Calculated properties

| crystal | symmetry | method | maximum local magnetic moment [μB] | saturation magnetization [T] | unsigned degree of spin polarisation at E_F [%] | energy advantage of parallel spin alignment over the best alternative arrangement [meV per magnetic atom] |
|---|---|---|---|---|---|---|
| Fe2CoAl | Immm | r²SCAN | 2.70 | 1.58 | 39 | 96 |